Simulation summary

compound; case; theory; remark; Si 2p chemical shift from the average binding energy in the bulk-like region of the elemental Si [eV]
SiO₂/Si(111) stack (structure 2); mean line of the regular Si atoms inside the amorphous SiO2 in a stack; PBEsol ΔSCF on HSE06 geometries; "one small model of the interface; the frozen core made Si's shifts 12% too large in test molecules; includes this model's interface dipole"; 3.75